First-principles data

Experiment gives Mg on GaN a Schottky barrier for electrons of 0.77 eV (n-type, ion sputtered and annealed, XPS) and a Schottky barrier for holes of 1.92 eV (ion sputtered and annealed surface, XPS). Within r2SCAN with HSE06 band edges, Mg on GaN(0001) (remark: this method failed its lab check) is found to have a barrier height ΦBn of 1.28 eV and a barrier height ΦBp of 1.88 eV. Within r2SCAN+rVV10 with HSE06 band edges, Fm-3m LiBr(110) on C2/c Nb2O5(100) is found to have a barrier height for holes going from LiBr to Nb2O5 of 2.02 eV and a barrier height for electrons going from Nb2O5 to LiBr of 4.04 eV. the P-3m1 Ni2In3 (0001)/P6_3/mmc WS2 (0001) interface was studied in r2SCAN+rVV10 with HSE06 band edges (remark: this method failed a lab check: a barrier's change between two metals on one substrate), where its barrier height ΦBn equals 0.43 eV and its barrier height ΦBp equals 1.07 eV. NiZn on GaN(10-10) was studied in r2SCAN with HSE06 band edges (remark: this method failed its lab check), where its barrier height ΦBn equals 1.13 eV and its barrier height ΦBp equals 2.02 eV. Within r²SCAN, the GaSb (110)–Sc5Sn3 interface is found to have a specific interface energy γi of -0.32 J m⁻². Within r2SCAN+rVV10, P-3m1 MgAl2C2(0001) on Pnma SrY2O4(100) is found to have an ideal work of separation of 1.02 J m⁻², a d_min (film–substrate) of 1.83 angstrom and an interfacial dipole of 1.68 eV. Within r2SCAN+rVV10, P-3m1 PtSe2(0001) on P42/nmc HfO2(101) (remark: this method failed a lab check: work of separation) is found to have an ideal work of separation of 0.58 J m⁻². the InAlAs2 (001)–Hf2Ga interface was studied in r2SCAN with HSE06 band edges (remark: this method failed its lab check), where its barrier height ΦBn equals 0.51 eV and its barrier height ΦBp equals 0.85 eV. Within HSE06, H interstitial at the Au(001)/InP(001) interface (1.43×10¹⁴ per cm²) (remark: an idealized interface; the same calculation in r2SCAN failed its lab check on Si and Ge) is found to have an n-type Schottky barrier ΦBn of 0.40 eV and a φB,p of 0.95 eV. Pm-3m YPt3 (100) grown on Fd-3m CoAl2O4 (100) was studied in r2SCAN+rVV10 (remark: this method failed a lab check: work of separation), where its ideal work of separation equals 2.51 J m⁻². Within r2SCAN+rVV10, Fd-3m Si(110) on F-43m CuBr(110) is found to have a work of separation W_sep of 1.27 J m⁻², a closest approach of atoms across the junction of 2.22 angstrom and an interfacial dipole of -0.01 eV. a-SiO2 covered by IrPt was studied in r2SCAN with HSE06 band edges (remark: a learned potential made the glass; doubtful), where its barrier height ΦBp equals 4.203 eV. Ag (111)/Ga-terminated Ti2GaC (0001) was studied in r2SCAN+rVV10, where its ideal work of separation equals 2.26 J m⁻², its work of adhesion (limited to the metal's work of cohesion) equals 2.26 J m⁻², its wetting angle θ equals 35 deg and its metal–substrate distance equals 2.19 angstrom. the In2AsP (110)–Hf2Ga3 interface was studied in r²SCAN, where its specific interface energy γi equals 0.76 J m⁻². Within r2SCAN+rVV10 with HSE06 band edges, the P-3m1 HfS2 (0001)/Pmc2_1 AlInN2 (010) [wurtzite (10-10)] interface is found to have a barrier height for holes going from HfS2 to AlInN2 of -0.66 eV and a barrier height for electrons going from AlInN2 to HfS2 of -1.33 eV. R-3m BaGeF6(01-12) on F-43m GaAs(110) was studied in r2SCAN+rVV10, where its ideal work of separation equals 0.34 J m⁻², its d_min (film–substrate) equals 2.20 angstrom and its interfacial dipole equals -0.54 eV. I-42d CuAlS2(101) on F-43m YPtSb(110) was studied in r2SCAN+rVV10 with HSE06 band edges, where its barrier height for holes going from CuAlS2 to YPtSb equals -1.62 eV and its barrier height for electrons going from YPtSb to CuAlS2 equals 0.87 eV. Within r2SCAN+rVV10, I-42d CuAlS2(101) on Cm ScAl3N4(010) [wurtzite (11-20)] is found to have an ideal work of separation of 1.35 J m⁻², a d_min (film–substrate) of 1.85 angstrom and an interfacial dipole of 1.71 eV. a-ZrO2 covered by crystalline Mo3VC4 was studied in r²SCAN (remark: a learned potential made the glass), where its metal work function after separation from the dielectric equals 4.171 eV and its unrelaxed Wad equals 1.287 J m⁻². Within r²SCAN, an a-La0.6Ta0.4O1.9/single-layer MoS2 gate stack (remark: a learned potential made the glass; this method failed its lab check) is found to have an insulator mass density ρ of 6.863 g cm⁻³ and an insulator ε∞ of 4.043. Within r2SCAN with hybrid band edges, an a-Tb2O3/GaN gate stack (remark: a learned potential made the glass; this method failed a lab check: barrier for electrons; 4f levels left out) is found to have a conduction-band offset ΔEc (barrier for electrons) of 0.916 eV. MgLa on InP(110) was studied in r²SCAN, where its specific interface energy γi equals -2.27 J m⁻². Within r²SCAN, the GaN (10-10)–NbGa3 interface is found to have a specific interface energy γi of 1.74 J m⁻². Within HSE06 + SOC, InGaAs (In content 62.5%)/InAsP (P content 68.75%) grown on InP(001) is found to have a barrier height for electrons going from In0.625Ga0.375As to InAs0.3125P0.6875 of 0.224 eV, a barrier height for holes going from In0.625Ga0.375As to InAs0.3125P0.6875 of 0.260 eV, a calculated bandgap of In0.625Ga0.375As of 0.536 eV and a calculated bandgap of InAs0.3125P0.6875 of 1.020 eV. Within HSE06, the I-42d AgAlSe2 (110)/I-42d CdGeAs2 (110) interface, lattice match 3 (remark: this method missed its lab check) is found to have a barrier height for holes going from AgAlSe2 to CdGeAs2 of -1.07 eV and a barrier height for electrons going from CdGeAs2 to AgAlSe2 of 0.79 eV. P4_2/mnm RuIn3 (001) grown on I-42m Zr3GeO8 (001) was studied in r2SCAN+rVV10, where its ideal work of separation equals 0.66 J m⁻², its d_min (film–substrate) equals 2.27 angstrom and its interfacial dipole equals 0.24 eV. the I4/mmm WSi2 (110)/Pnma BaCu2S2 (001) interface was studied in r2SCAN+rVV10 with HSE06 band edges (remark: this method failed a lab check: a barrier's change between two metals on one substrate), where its barrier height ΦBn equals 1.38 eV and its barrier height ΦBp equals 0.65 eV. Within r2SCAN with hybrid band edges, amorphous Ga2O3 on monolayer MoSe2 (remark: a learned potential made the glass; this method failed its lab check) is found to have a conduction-band offset ΔEc (barrier for electrons) of -0.38 eV and a valence-band offset ΔEv (barrier for holes) of 3.267 eV. the I4_1/amd YPO4 (110)/Fm-3m BaSe (100) interface was studied in r2SCAN+rVV10 with HSE06 band edges, where its barrier height for holes going from YPO4 to BaSe equals -3.23 eV and its barrier height for electrons going from BaSe to YPO4 equals 1.97 eV. Within HSE06 + SOC, AlAs/GaAs0.75Sb0.25 on AlAs(001) is found to have a barrier height for electrons going from AlAs to GaAs0.75Sb0.25 of -0.087 eV, a barrier height for holes going from AlAs to GaAs0.75Sb0.25 of -0.975 eV, a calculated bandgap of AlAs of 1.992 eV and a calculated bandgap of GaAs0.75Sb0.25 of 0.931 eV. the F-43m BP (110)/F-43m YPtSb (110) interface was studied in r2SCAN+rVV10 with HSE06 band edges, where its barrier height for holes going from BP to YPtSb equals -1.20 eV and its barrier height for electrons going from YPtSb to BP equals 0.10 eV. Within r2SCAN+rVV10, Pm-3n Nb3Au (110) grown on Pm-3m Rb3AuO (110) is found to have a d_min (film–substrate) of 1.86 angstrom and an interfacial dipole of 3.35 eV.